compound; case; method; remark; result
pristine am-InGaZnO4 surface; N atom (bonded to 2 C and In, and to Ga of the surface) of intact adsorbed In(NMe2)3, coverage 0.86 × 10¹⁴ cm⁻²; HSE06 ΔSCF on r²SCAN+rVV10 geometries; "its lab check passed, but had no case like this; one small patch, and a learned potential made the glass"; BE(N 1s) relative to E_vac of the surface prior to adsorption (single-line experimental calibration) 404.28 eV
α-cristobalite SiO2(101) with 4.9 single silanols per nm²; "reaction O-Hf(OMe)3* + H2S → O-Hf(OMe)2(SH)* + MeOH (co-reactant's ligand exchange; following O-H* + Hf(OMe)4 → O-Hf(OMe)3* + MeOH; the grafted Hf is bonded to one O and one OH of the surface), 1.63 nm² cell"; transition-state theory on HSE06-D3(BJ)//r²SCAN+rVV10; "r2SCAN+rVV10 missed its lab check on barriers; the products lie above the transition state"; "log10 of the gas-surface reaction rate in s⁻¹ per free site at a reactant gas pressure of 1 Torr and 100 °C 4.2; log10 of the gas-surface reaction rate in s⁻¹ per free site at a reactant gas pressure of 1 Torr and 200 °C 3.7; log10 of the gas-surface reaction rate in s⁻¹ per free site at a reactant gas pressure of 1 Torr and 300 °C 3.4; log10 of the gas-surface reaction rate in s⁻¹ per free site at a reactant gas pressure of 1 Torr and 400 °C 3.2; lg(k/s⁻¹), adsorbed state → TS, at 100 °C 9.3; lg(k/s⁻¹), adsorbed state → TS, at 200 °C 9.8"